1. amorphous In-Ga-Zn-O (In:Ga:Zn = 1:2:1), Ga atom (with a share of the trapped electrons; neighbours O at 1.90, 1.90 and 1.95 Å; nearest metal In at 2.60 Å; 2.38 Å from the defect) at interstitial H (charge -1; as a hydroxyl; nearest metals Ga at 2.4 Å, In at 2.5 Å, Ga at 2.8 Å, Ga at 2.9 Å and In at 3.0 Å): DFT-r2SCAN (remark: not checked against measurements; a learned potential made the glass; it may ionize in a larger cell; metals trap two of the electrons, and in HSE06 such forms are almost never as stable as charge +1; includes a lasting rearrangement of the glass; without the cell's charged background, about 0.2 eV higher per unit of positive charge; with the core hole its sign may differ) initial-state Ga 1s binding-energy shift (relative to its element's mean in the defect-free film) -0.15 eV, initial-state Ga 1s binding-energy shift (relative to the same atom without the defect) 0.14 eV
2. isolated neutral Si–Re diatomic system, lowest electronic state found, relative to the separated-atom limit: scalar-relativistic Hartree-Fock (remark: not checked against measurements; lacks spin-orbit coupling, which matters here) interaction energy (1.5 Å apart) 14.34 eV, interaction energy (1.6 Å apart) 8.970 eV, interaction energy (1.8 Å apart) 3.075 eV, interaction energy (2 Å apart) 0.324 eV
3. low-density amorphous InGaZnO<sub>4</sub> (4.75 g/cm³), Ga atom (bonded to 5 O; to 4 O without the defect; 2.74 Å from the defect) at interstitial H (charge -1; as a hydroxyl; nearest metals Zn at 2.6 Å, In at 2.7 Å, Ga at 2.7 Å, Zn at 2.8 Å and Ga at 2.9 Å): HSE06 on r2SCAN geometries (remark: such values missed their lab check; a learned potential made the glass; metals trap two of the electrons, and in HSE06 such forms are almost never as stable as charge +1; includes a lasting rearrangement of the glass) quadrupole coupling C_Q of ⁷¹Ga -18.9 MHz
4. Si-Ge bond breaking by F⁻(aq) in SiGe modeled as a SiH<sub>2</sub>(OH)-Ge(SiH<sub>3</sub>)<sub>3</sub> cluster, microsolvated by 3 extra waters, 1 mol/L etchant, associative route: ωB97M-V/C-PCM//B3LYP-D4 (remark: this method missed its lab check) Gibbs energy of the reactant complex relative to the separated reactants (25 °C) 19.2 kJ/mol, Gibbs energy of the first transition state relative to the separated reactants (Si-F forms, 25 °C) 36.2 kJ/mol, Gibbs energy of the first intermediate relative to the separated reactants (adduct, 25 °C) 11.8 kJ/mol, Gibbs energy of the second transition state relative to the separated reactants (Si-Ge breaks, 25 °C) 45.1 kJ/mol, Gibbs energy of the second intermediate relative to the separated reactants (with the bond broken and a new group on the center, 25 °C) -17.8 kJ/mol, Gibbs energy of the third transition state relative to the separated reactants (H transfer, 25 °C) 9.1 kJ/mol
5. SrHg<sub>2</sub> (space group P6/mmm), r²SCAN geometry: LAK + Boltzmann transport with a constant mean free path (remark: the same calculation in r2SCAN missed its lab check; the lattice has imaginary phonons at 295 K in one or more functionals) apparent carrier density from the size of the mean Hall coefficient at 295 K 2.78 ×10²² cm⁻³, Hall mobility at 295 K per nm of mean free path 1.33 cm²/(V s)
6. step from cyclo[C(C(CH)(CH<sub>3</sub>))CHCHC(CH<sub>3</sub>)CHCH]* and O* (initial state) to cyclo[C(C(CH)(CH<sub>3</sub>))CHCHC(CH<sub>2</sub>)CHCH]* and OH* (final state) on the Ru(10-11) facet: rev-vdW-DF2 (remark: not checked against measurements) reaction energy (each species adsorbed separately) 0.03 eV
7. gas-phase ion-pair formation e⁻ + BH(NEt2) → B(NEt2)⁺ + H⁻ + e⁻: B2GP-PLYP-D3(BJ)//ωB97X-D3(BJ) (remark: not checked against measurements) thermochemical threshold energy at 0 K 10.36 eV
8. ligand substitution [Hf(OH)<sub>2</sub>(H<sub>2</sub>O)<sub>6</sub>]²⁺ + C<sub>5</sub>H<sub>8</sub>O<sub>2</sub> ⇄ [Hf(C<sub>5</sub>H<sub>7</sub>O<sub>2</sub>)(OH)(H<sub>2</sub>O)<sub>4</sub>]²⁺ + 3 H<sub>2</sub>O in aqueous medium, ligand, in any protonation state: acetylacetonate: PBE0-D3(BJ)/SMD//B3LYP-D4 with no outer waters (remark: not checked against measurements, and ωB97M-V/SMD's mean absolute error on binding constants is 8.1 log units) log10 of the equilibrium constant at 25 °C 11.6
9. indium zinc oxide (amorphous, 1 In per 5 Zn), O atom (bonded to 4 Zn; 3.81 Å from the defect) at an O vacancy (charge +2; the missing O was bonded to 4 Zn; nearest metals Zn at 2.0 Å, Zn at 2.4 Å, Zn at 2.4 Å, Zn at 2.5 Å and Zn at 3.2 Å): DFT-r2SCAN (remark: such values missed their lab check; a learned potential made the glass; includes a lasting rearrangement of the glass) quadrupole coupling C_Q of ¹⁷O 2.12 MHz, field-gradient asymmetry η 0.29
10. bare (0001)-oriented α-Al<sub>2</sub>O<sub>3</sub> substrate, ordered monolayer of the carboxylic acid C3H6O2 (R-COOH → RCOO* + H*, R = ethyl, H* on a surface anion): BEEF-vdW on rev-vdW-DF2 geometries (remark: not checked against measurements; a small difference, which magnifies errors; at one density or more, a surface atom has sunk, which raises the work function, and another form may be as low) reaction energy per added molecule (on going from 2.56 to 3.41 per nm², negative if favourable) -2.2 eV, reaction energy per added molecule (on going from 3.41 to 5.11 per nm², negative if favourable) -1.7 eV
11. MoF<sub>6</sub> adsorption complex on fully NH-terminated TiN(111), the NH sitting in the following N layer positions, molecularly adsorbed at 1.08 per nm²: r2SCAN+rVV10 (remark: an idealized termination) deformation energy of the surface 0.13 eV, deformation energy of the adsorbate 0.57 eV, interaction energy of the deformed adsorbate and surface -2.80 eV, nonlocal dispersion term of the adsorption energy -0.25 eV
12. reaction 1/2 [RhCl(CO)2]2(g) + 1/4 [AlH(CH3)2]2(g) → Rh(s) + 1/2 Al(CH3)Cl2(g) + 2 CO(g) + 1/2 CH4(g): rev-vdW-DF2 (remark: this method missed its lab check, putting depositions too far uphill) electronic reaction energy 0.32 eV, reaction free energy with each gas at 1 bar (200 °C) -1.26 eV, reaction free energy with each gas at 1 bar (300 °C) -1.57 eV, reaction free energy with each gas at 1 bar (400 °C) -1.87 eV
13. *Mo(NH<sub>2</sub>)(CO)<sub>2</sub> → *Mo(NH<sub>2</sub>)(CO) + *CO on β-Mo<sub>2</sub>N(001) (Mo/N-terminated): rev-vdW-DF2 (remark: this method puts whole depositions too far uphill; the surface itself rearranges) reaction energy (each species adsorbed separately) 0.45 eV
14. polar orthorhombic HfO<sub>2</sub> (space group Pca2₁), (001) orientation, +1% biaxial strain, uniform P reversal, SA pathway (O across the cation planes) via Pbcm: DFT-PBEsol (remark: not checked against measurements) switching barrier 171.7 meV per formula unit, spontaneous polarization (half the charge switched along c) 68.7 μC/cm²
15. the reaction CH3CHC* → CH2CHC* + H* on N-terminated ε-TaN(10-11): r2SCAN+rVV10//rev-vdW-DF2 (remark: not checked against measurements) reaction energy (each species adsorbed separately) -0.97 eV
16. gaseous ZnMe(NC4H8), name: methyl(pyrrolidino)zinc: ωB97M-V//ωB97X-D3(BJ) N 2p share of the orbital emptied by vertical ionization 76 %, H 1s share of the orbital emptied by vertical ionization 13 %, C 2p share of the orbital emptied by vertical ionization 5 %, root-mean-square radius of the orbital emptied by vertical ionization 1.5 Å